Computed values

According to SOGGA, a (100) film of CaZn$_{2}$Al$_{2}$ (about 8 Å thick) has a vacuum work function of 3.91 eV.
At the HSE06 level, trigonal Y$_{3}$Sb$_{2}$S (10$\bar{1}$0) in P$\bar{3}$m1 (3.6 Å film) shows a vacuum work function of 4.15 eV.
According to r²SCAN, tetragonal HfAu$_{5}$Zn$_{4}$ (1 1 0) in P4/mmm (8.8 Å film) has a vacuum work function of 4.57 eV.
According to r2SCAN+SOC, orthorhombic NbSn (0 0 1) in Cmcm (11.1 Å film) has a vacuum work function of 3.68 eV.
According to PBEsol, a neutral Lu vacancy in a sheet of LuScS2Br2 (36-atom cell) (remark: doubtful) has a vacuum work function of 6.71 eV.
According to HSE06, monoclinic V$_{9}$Mo$_{2}$ (1 1 0) in C2/m (7.9 Å film) has a vacuum work function of 4.12 eV.
At the PBEsol level, a (100) film of Ag8Ge (about 9 Å thick, with Au for the outermost Ag) shows a vacuum work function of 4.99 eV.
At the LDA level, a (10-10) film of Zr6AlAs2 (about 13 Å thick (on the ordered crystal's own axes)) shows a vacuum work function of 3.78 eV.